Calculated properties

| formula | symmetry | system | method | remark | result |
|---|---|---|---|---|---|
| amorphous 1:3:6 indium-gallium-zinc oxide | - | O atom (neighbours Ga at 1.91 Å (which has 3 O), Ga at 1.94 Å (4 O), Zn at 2.02 Å (4 O), Zn at 2.04 Å (5 O); 2.7 Å from the defect) at interstitial H (charge -1; as H on metal; nearest metals Ga at 1.6 Å, In at 2.4 Å, Zn at 2.9 Å, Ga at 2.9 Å and Ga at 3.0 Å) | HSE06 ΔSCF on r²SCAN geometries | not checked against measurements; a learned potential made the glass; usually not the lowest form at this charge; without the cell's charged background, about 0.2 eV higher per unit of positive charge | core-level O 1s binding-energy shift (relative to its element's mean in the defect-free film) 0.80 eV |
| an O vacancy in amorphous Ga2O3 | - | 180-atom sample no. 5, Fermi level at the conduction band minimum, against ½O2 | HSE06 (relaxed in HSE06) | a learned potential made the glass; not checked against measurements; corrected for the glass's own relaxation | formation energy at the most stable site (charge +2) 3.19 eV; formation energy at the most stable site (charge 0) 2.74 eV |
| amorphous Si3N4 with 4.3 NH2 and 4.3 NH per nm², carrying the product of N-H* + Mo(NtBu)2(NMe2)2 → N-Mo(NtBu)2(NMe2)* + HNMe2 | - | reaction Mo(NtBu)2(NMe2)* + H2 → MoH(NtBu)2* + HNMe2, 2.33 nm² surface unit cell | r²SCAN+rVV10 | one patch of a glass that a learned potential made; the reference surface relaxed to a lower form; the slab has a lower form | H-N distance at the transition state (a bond that the reaction forms) 1.41 Å; Mo-H distance at the transition state (a bond that the reaction forms) 2.00 Å; H-H distance at the transition state (a bond that the reaction breaks) 0.95 Å; Mo-N distance at the transition state (a bond that the reaction breaks) 2.16 Å; lower bound on the transition state's imaginary frequency 1132 cm-1; zero-point correction to the transition-state energy (relative to the separated reactants) 0.12 eV |
| AlMo₃ | Pm-3n, cubic | interstitial Cl (Clᵢ) diffusion, exposed to HCl and H₂ at 1 bar each, extrapolated from infinite dilution, ignoring compound formation | r²SCAN + harmonic transition-state theory | not checked against measurements | log10 of the permeability in atoms/(m s) (100 °C) -86.9; log10 of the permeability in atoms/(m s) (400 °C) -40.6; log10 of the permeability in atoms/(m s) (800 °C) -19.0 |
| TS1 structure for attack of H₃PO₄ on Si(OSiH₃)(OH)F-OSiH₃ (a molecular model of SiO₂) leading to Si–O cleavage in water | - | 3 further explicit waters, etchant at 1 mol/L, associative path; at this point: Si-O forms | B3LYP-D4/C-PCM | - | Si-O distance (bond to the leaving group) 1.625 Å; magnitude of the imaginary frequency 92 cm-1; Si-O distance (forming bond) 2.176 Å; angle between the forming bond and the bond to the leaving group 84 degrees |
| a-SiOₓ with x = 1.5 and one extra Na atom | - | q = +1 e, averaged over the simulation cells | r2SCAN | the glass is a bond-switching model | net spin moment (at the start of migration) 0 μB; distance from Na to its nearest atom (at the start of migration) 2.46 Å; strain energy of the glass (at the start of migration) 0.38 eV |
| a-SiO₂ with an OH site density of 4.1 sites/nm² | - | bis(ethylcyclopentadienyl)ruthenium adsorbed on a full inhibitor layer of (3-aminopropyl)triethoxysilane (bound by APTES + H* → SiC7H18NO2* + C2H6O; 1.4 per nm²), 1.45 nm² surface unit cell | HSE06-D3(BJ)//r²SCAN+rVV10 | not checked against measurements; one patch of a glass that a learned potential made; the slab has a lower form | molecular adsorption energy (negative if bound) -0.89 eV |
| Mo(110) with adsorbed Mo(OH)Cl₄ | - | - | RPBE//rev-vdW-DF2 | the same calculation in rev-vdW-DF2 missed its lab check; some starts fell apart, so it may be short-lived | formation energy (against Mo(s), HCl(g), H2O(g) and H2(g)) -4.23 eV |
| nitrogen-decorated oxygen vacancy close to the a-Al₂O₃/bixbyite-In₂O₃(001) interface | - | 4.7 Å inside the bixbyite In₂O₃ layer, measured from interface 1 | HISS | one site in one model; shallow levels aren't counted | stable charge with the Fermi level at the VBM of bixbyite In2O3 3 e; stable charge with the Fermi level at the CBM of bixbyite In2O3 -1 e |
| clean C54-TiSi₂(001) | - | reaction [CH3O]* + Ru(tmm)(CO)3 → [CH3O]Ru(tmm)(CO)2* + CO (Ru(tmm)(CO)3 = tricarbonyl(trimethylenemethane)ruthenium) at a full inhibitor layer of trimethoxy(propyl)silane (bound by Si(nPr)(OMe)3 → SiC5H13O2* + CH3O*; 1.3 per nm²), 1.57 nm² surface unit cell | optB88-vdW//r²SCAN+rVV10 | not checked against measurements; other bonds change too; the by-product is still bonded; the slab has a lower form | reaction energy (from the separated reactants to an intermediate that still holds the by-product) 0.14 eV |
| amorphous BN with sp² bonding | - | reaction B-N + NH3 → B-NH2 + H-N of one molecule with one B-N bond, for one representative 1.5 Å B–N bond, attacked B coordinated by 3 N, leaving N by 3 B, at 114° and 115° to the breaking bond | r²SCAN+rVV10 | barely checked against measurements; the glass is a bond-switching model; probably about 0.2 eV too low, to judge by coupled cluster on molecules; the highest of 2 saddles | transition-state energy (relative to the free gas and the empty glass) 1.95 eV |
| amorphous InGaZnO4 | - | O atom (bonded to 1 In and 2 Ga at 1.83 to 2.26 Å), defect-free, quenched sample 1 | r2SCAN | such values missed their lab check; a learned potential made the glass | quadrupole coupling C_Q of ¹⁷O 5.31 MHz; field-gradient asymmetry η 0.13 |
| gaseous IrOI2⁻ | - | triplet, anion of: diiodooxoiridium | B2GP-PLYP-D3(BJ)//ωB97X-D3(BJ) | the singlet is spin-contaminated, so the true gap is probably about twice this | electronic energy of the singlet relative to the triplet 0.23 eV |
| Si–H bond scission by OH⁻(aq) in the Si(OSiH₃)₂(SiH₃)–H cluster representing the native oxide of Si | - | 3 added explicit waters, c(etchant) = 1 mol/L, along the associative path | r²SCAN-D4/SMD//B3LYP-D4 | this method missed its lab check | Gibbs energy barrier at 25 °C (largest rise from the reactants or any minimum reached first) 34.3 kJ/mol; log10 of the Eyring rate per bond in s⁻¹ (25 °C, 1 mol/L of etchant) 6.8 |
| clean Si(100)-p(2×2) with buckled dimers | - | surface Si atom (bonded to 3 Si, and to Al of the adsorbate; 0.3 Å below the adsorbate-free surface's top heavy atom) beside intact adsorbed Al(NMe2)3, surface concentration Γ = 0.85 nm⁻² | r²SCAN+rVV10 | - | shortest bond length Si-Si 2.33 Å; longest bond length Si-Si 2.40 Å; bond length Si-Al (to the adsorbate) 2.43 Å |
| 4H-SiC | P63mc | interstitial Si, net spin 1 μB at charge +1 and 0 μB at charge 0 | r2SCAN | a lower state was found; one charge is never the lowest (negative U); from an extrapolated curve; such barriers missed their lab check, and real ones can be far lower | classical capture barrier from the configuration-coordinate curves (hole capture at charge 0) 0.89 eV |
| bare Co(0001) | - | C atom (in CH3; bonded to 3 H, and to 3 Co of the surface; one of 2 alike) of reacted InMe3 (split into CH3In (on Co) and 2 × CH3 (on Co)), coverage 1.19 per nm² | RPBE ΔSCF on r²SCAN+rVV10 geometries | its lab check passed, but had no case like this; other products may be lower | core-level C 1s binding energy (from the Fermi level, calibrated to one measured line) 283.97 eV |
| AlCu₃ | Pmmn, orthorhombic | Cu self-interstitial, in the setting with a < b | LAK + defect scattering theory | not checked against measurements; may not be converged with the cell's size; a host atom left its site as it relaxed; another form has nearly the same energy | residual resistivity in the dilute limit (averaged over directions) 6.27 μΩ cm per at.% |
| amorphous In-Zn-O with In:Zn = 1:3 | - | O atom (bonded to 1 In and 4 Zn; 2.73 Å from the defect) at interstitial H (charge -1; as H on metal; nearest metals Zn at 1.7 Å, Zn at 1.7 Å, Zn at 2.9 Å, In at 2.9 Å and Zn at 3.1 Å) | r2SCAN | such values missed their lab check; a learned potential made the glass; usually not the lowest form at this charge | quadrupole coupling C_Q of ¹⁷O 1.30 MHz; field-gradient asymmetry η 0.76 |
| Cu | Fm-3m | O-P pair (interstitial O and P on Cu's site), 108-site supercell, 3.24 Å apart, sharing 3 host neighbours, O beside 6 Cu | r2SCAN | - | displacement of P off the lattice site 0.19 Å |
| an extra F atom in amorphous Ta4N5 | - | in one cell, at the highest saddle of the easiest endless path, with nearby atoms Ta 2.18, Ta 2.21, N 2.29, N 2.42, N 2.43 Å away, without zero-point energy | PBEsol on rescaled r²SCAN geometries | not checked against measurements; for H in metallic glasses such barriers are mostly above the measured ones; a learned potential made the glass | activation energy of permeation (per atom, from F2 gas) -0.90 eV |
| amorphous SiO₂ (OH/Si = 1/6, modeled as Si₃₆O₇₅H₆) | - | one HCl molecule, bottleneck of one cell, ring = 10 Si + 10 O, d(bottleneck center–nearest atom) = 0.68 Å in the unperturbed host, guest–host d_min = 1.56 Å for H···O | r²SCAN+rVV10 | not checked against measurements; the glass is a bond-switching model; the top is approximate, as no saddle converged | barrier to permeation (highest point of the easiest path through the glass, relative to the free gas) 1.64 eV; barrier to diffusion (highest point of the easiest path through the glass, relative to the lowest site) 2.07 eV; zero-point correction to the barrier to permeation 0.07 eV |
| reaction Ti(HN(CH3)2)N* → TiN* + HN(CH3)2* on N/Ti-terminated TiN(100) | - | - | optB88-vdW//rev-vdW-DF2 | the same calculation in rev-vdW-DF2 missed its lab check | activation barrier from the adsorbed reactant 0.73 eV |
| pristine W(110) | - | trimethylaluminium adsorbed on a full inhibitor layer of bis(dimethylamino)dimethylsilane (bound by SiMe2(NMe2)2 → SiC4H12N* + C2H6N*; 1.3 per nm²), 1.48 nm² periodic slab, gas held at 10 Pa | transition-state theory on rev-vdW-DF2//r²SCAN+rVV10 | not checked against measurements; with estimated vibrations | log10 of the equilibrium fractional coverage by the intact molecule, ignoring reactions (250 °C) -8.2 |
| aqueous cleavage of the Si-H bond of Si(OSiH3)(SiH3)2-H (a cluster model of silicon's native oxide) by water | - | 3 additional explicit water molecules, pure water, associative mechanism | B3LYP-D4/C-PCM | this method missed its lab check | Gibbs energy rise at 25 °C (between the two points that set ωB97M-V's barrier) 105.8 kJ/mol |
| Be-doped wurtzite Al₀.₆₇Sc₀.₃₃N with 18.8% cation substitution and compensating N vacancies on 6.25% of N sites | - | zero stress, one Al₂₃Sc₁₆Be₉N₄₅ special quasirandom structure (SQS) | HSE06 | not checked against measurements | lattice constant a 3.303 Å; lattice constant c 4.754 Å |
| lone In atom on a substrate-free h-BN monolayer with a four-atom hole left by taking out one N and its three nearest neighbours | - | adatom binding site, substrate supercell of 68 atoms | r²SCAN+rVV10 | - | highest filled level relative to the vacuum (on the atom's side) -5.89 eV; lowest empty level relative to the vacuum (on the atom's side) -5.55 eV |
| amorphous 3:1:2 indium-gallium-zinc oxide | - | hydroxyl's H at interstitial H (charge +1) | LAK on r²SCAN geometries | such values missed their lab check, which had only other elements; a learned potential made the glass; some sites aren't minima in HSE06; some sites include a lasting rearrangement of the glass | size of the quadrupole coupling C_Q of ²H (mean over 22 sites) 0.240 MHz; size of the quadrupole coupling C_Q of ²H (lowest of 22 sites) 0.099 MHz; size of the quadrupole coupling C_Q of ²H (highest of 22 sites) 0.306 MHz; scatter (1σ) of the size of the quadrupole coupling C_Q of ²H (over 22 sites) 0.051 MHz; size of the quadrupole coupling C_Q of ²H (mean over the 3 sites where its O is bonded to 2 In) 0.244 MHz; size of the quadrupole coupling C_Q of ²H (mean over the 7 sites where its O is bonded to 2 In and 1 Zn) 0.243 MHz |
| Ge(100)-(2×1), with one H on each dimer atom | - | etch step (*Ge)2(*GeH)GeF + HF(g) → (*Ge)2GeF2 + *GeH2 (HF breaking the Ge-Ge dimer bond), 1.28 nm² cell | r²SCAN+rVV10 | - | Ge-F distance at the transition state (a bond that the reaction forms) 2.23 Å; Ge-H distance at the transition state (a bond that the reaction forms) 2.16 Å; F-H distance at the transition state (a bond that the reaction breaks) 0.99 Å; Ge-Ge distance at the transition state (a bond that the reaction breaks) 3.18 Å |
| tetragonal (P42/nmc) HfO2 with Sr on 9.38% of the cation sites and compensating vacancies on 4.69% of the O sites | - | stress-free, one quasi-random Hf29Sr3O61 cell | PBEsol | not checked against measurements; the tetragonal cell is distorted, and is tetragonal only on average | mean optical permittivity 4.96 |
| Rh(211) with adsorbed RhO(CH₂CHCHCH₂) | - | - | rev-vdW-DF2 | - | shortest bond from adsorbate Rh to surface Rh 2.59 Å; shortest bond from adsorbate C to surface Rh 2.09 Å; shortest bond from adsorbate O to surface Rh 2.00 Å; Rh-C bond length within the adsorbate 2.39 Å; longest C-C bond length within the adsorbate 1.49 Å; Rh-O bond length within the adsorbate 1.99 Å |
| Fe in place of Al at the 180° domain wall on (10-10) in wurtzite AlN | - | the zigzag inversion boundary IDB*, charge 0, one defect per 93 Å² of wall, wall moving held flat | LDA on r²SCAN+rVV10 geometries | not checked against measurements | barrier for the wall to step through the defect (easier direction) 2.839 eV; barrier for the wall to step through the defect (harder direction) 2.923 eV; highest overall climb for the wall to pass the defect (easier direction) 3.036 eV; highest overall climb for the wall to pass the defect (harder direction) 3.056 eV; barrier for the same area of wall without the defect 2.976 eV |